compound & space group & system & method & result \\
\hline
CuInSnO₄ & Pmc2₁ & P = 2.5 GPa & TPSS & density of states within about 0.4 eV of the Fermi energy 0.192 states/eV per atom \\
W3MoSe8 & P-6m2 & +3% uniaxial strain along [11-20], other dimensions held & DFT (LDA) & mh* (harmonic average over directions) 0.879 m_e \\